ωB97M-V//ωB97X-D3(BJ) gives the gas-phase dissociative ionization e⁻ + La(NH2)(NMe2)2 → La(NH2)(NMe2)⁺ + NMe2 + 2 e⁻ (remark: not checked against measurements) a thermochemical threshold at 0 K of 8.14 eV.
GGA-PBEsol predicts that a 2-atom zinc cluster supported on monolayer SnS<sub>2</sub> in the 1T phase (most stable cluster geometry obtained, surface reaction not included) (remark: the same calculation in r2SCAN+rVV10 missed its lab check) has an energy per metal atom referenced to the bulk phase of the metal of 0.78 eV and an E<sub>bind</sub> per atom, free-atom reference (positive = stable) of 0.80 eV.
r2SCAN with HSE06 band edges gives gold at an interstitial site in rhombohedral barium metatitanate [R3m] (using elemental reference phases for the atomic chemical potentials) (remark: a lower state may be missing; not checked against measurements) an energy of defect formation with the Fermi level at the gap centre of 5.67 eV and a favoured charge state with the Fermi energy at the middle of the band gap of 3 e.
HSE06 on r2SCAN geometries gives an In atom (bonded to 6 O; 2.65 Å from the defect) at interstitial H (charge -1; as H on metal; nearest metals In at 1.9 Å, In at 2.0 Å, In at 2.7 Å, In at 2.9 Å and In at 3.5 Å) in amorphous phase of In-Ga-Zn-O with 4:1:1 cation stoichiometry (remark: such values missed their lab check, which had only other elements; a learned potential made the glass; usually not the lowest form at this charge) a C_Q(¹¹⁵In) of 96 MHz.
r2SCAN on r2SCAN+rVV10 geometries predicts that a surface Hf atom (bonded to 6 O, and to Cl of the adsorbate; 1.5 Å below the adsorbate-free surface's top heavy atom) beside intact adsorbed SiCl2 on monoclinic HfO<sub>2</sub>(-111) hydroxylated to 2.3 bridged and 2.3 terminal OH groups/nm² (areal coverage of 0.76 per square nanometer) (remark: at best metastable, as a reacted form is lower; less sure, as electrons probably drifted into a level that the hole pulls down) has a Bader charge of Hf with the core hole (hole charge included) of 2.77 e.
r²SCAN predicts that polar o-HfO<sub>2</sub> with 6.25% of the cations replaced by Sn (ε = +2% (biaxial), (111) film, Hf<sub>30</sub>Sn<sub>2</sub>O<sub>64</sub> SQS supercell, uniform P reversal along the tetragonal-mediated path) (remark: the same calculation in r2SCAN+rVV10 missed its lab check; the tetragonal structure is distorted; real films switch at far lower fields) has an intrinsic E<sub>c</sub> from the steepest slope of the path (forward) of 11.6 MV/cm and an intrinsic coercive field from the maximum slope of the switching path, backward of 18.8 MV/cm.
rev-vdW-DF2 gives the reaction CH<sub>3</sub>CH<sub>2</sub>OH* → CH<sub>3</sub>CHOH* + H* on Ru(0001) precovered with 1.3 DMPD per nm² (1.59 nm² cell, dmpd: 2,4-dimethylpentadienyl) (remark: this method missed its lab check on clean surfaces' barriers) an activation energy from the adsorbed reactant of 0.68 eV and a transition-state energy relative to the separately adsorbed products of 0.85 eV.
GGA-PBEsol predicts that Mn substituting for Ni at the Σ5 (210)[001] symmetric tilt grain boundary in CsCl-type NiAl (2.73 solute atoms per nm²) has a m_Mn, magnetic moment of the Mn solute of 2.93 Bohr magnetons.
r2SCAN+rVV10 predicts that the reaction Hf-O + NH3 → Hf-NH2 + H-O of one molecule with one Hf-O bond in amorphous-phase HfAl<sub>2</sub>O<sub>5</sub> (arithmetic mean across 3 typical bonds) (remark: this method missed its lab check on reaction energies; a learned potential made the glass; the search is unsure in glasses with a metal; at some sites the attacked bond doesn't fully break) has an E(product) − E(empty glass) − E(free molecule) of 1.74 eV.
transition-state theory on RPBE//r2SCAN+rVV10 gives the reaction Si-H* + AlCl3 → Si-Cl* + AlHCl2 (ligand's swap with surface hydrogen) on Si(100)-(2×1), with one H on each dimer atom (1.18 nm² cell) (remark: not checked against measurements) a log10 of the gas-surface reaction rate per available site (s⁻¹) at a reactant partial pressure of 1 Torr and 100 °C of -12.8, a log10 of the gas-surface reaction rate per available site (s⁻¹) at a reactant partial pressure of 1 Torr and 200 °C of -9.9, a log10 of the gas-surface reaction rate per available site (s⁻¹) at a reactant partial pressure of 1 Torr and 300 °C of -7.9 and a log10 of the gas-surface reaction rate per available site (s⁻¹) at a reactant partial pressure of 1 Torr and 400 °C of -6.5.
harmonic transition-state theory on r2SCAN+rVV10//rev-vdW-DF2 predicts that CH<sub>3</sub>CH<sub>2</sub>I* → CH<sub>2</sub>CH<sub>2</sub>I* + H* on Mo(110) precovered with 10.7 O/nm² (simulation cell of 1.12 nm² in the surface plane) (remark: the same calculation in rev-vdW-DF2 missed its lab check on clean surfaces' barriers; the layer has a lower arrangement that the search missed; the barrier may be too high, as the path starts above the reactants' lowest state; the layer rearranges into a higher form than its reference, and a lower one may exist; further bonds break past the saddle) has a log₁₀ of the forward rate constant k<sub>f</sub> (s⁻¹) at 200 °C of 0.6, a log₁₀ of the forward rate constant k<sub>f</sub> (s⁻¹) at 300 °C of 2.5 and a log₁₀ of the forward rate constant k<sub>f</sub> (s⁻¹) at 400 °C of 3.9.
TASK gives an O vacancy with added S near the interface of amorphous SiO2 on amorphous InGaZnO4 (model 2) (0.4 Å into the amorphous SiO2 from interface 1) (remark: one site in one model; one charge is only metastable; the defect moves or rebonds away from this site; includes a wider rearrangement of the stack; the same calculation in HSE06 missed its lab check) an E<sub>t</sub> − E<sub>v</sub> (+3/+2), a-InGaZnO<sub>4</sub> of -0.04 eV.
rev-vdW-DF2 predicts that the reaction Si<sub>3</sub>H<sub>8</sub>* → SiH<sub>3</sub>SiH<sub>2</sub>SiH<sub>2</sub>* + H* on Si-terminated CoSi<sub>2</sub>(111) precovered with 1.3 iPr-amd per nm² (1.49 nm² cell, iPr-amd: N,N'-diisopropylacetamidinate) (remark: not checked against measurements) has a reaction energy relative to isolated adsorbed species, without coadsorbate interactions of -0.96 eV.
optB86b-vdW on r2SCAN geometries gives Ag migration by the vacancy mechanism in RhSi [Pnma] (on Si's site, paired with a vacancy of Si, axes b < a < c, rich limits set by the pure elements or spontaneous vacancies, ignoring other compounds) (remark: the same calculation in r2SCAN missed its lab check; diffusion in real samples may be far faster) a diffusion activation energy at the equilibrium vacancy concentration under Rh-rich conditions of 1.89 eV and a diffusion activation energy at the equilibrium vacancy concentration under Si-rich conditions of 3.46 eV.
harmonic transition-state theory on r2SCAN+rVV10//rev-vdW-DF2 gives SiH<sub>4</sub>* → SiH<sub>3</sub>* + H* on Ir(211) precovered with 1.6 hfac nm⁻² (1.82 nm² cell, hfac: hexafluoroacetylacetonate) (remark: the same calculation in rev-vdW-DF2 missed its lab check on clean surfaces' barriers; the saddle is mainly another motion than the bond's breaking; may be too fast, as any rise to the separated fragments isn't counted; a reactant or product has no intact minimum) a log10 of the probability of reaction per impinging gas molecule at 300 °C, provided the layer does not block it of -1.5.
PBE0-D3(BJ)/SMD//B3LYP-D4 with no outer waters predicts that the aqueous conversion of [Co(C3H2O4)2(H2O)2]⁻ (octahedral, singlet, ligand bound by 4 carboxyl O) to [Co(C3H2O4)2(H2O)2]⁻ (octahedral, quintet, ligand bound by 4 carboxyl O) (ligand, in any protonation state: malonate) (remark: not checked against measurements) has a ΔG°(25 °C) of 13.5 kJ/mol.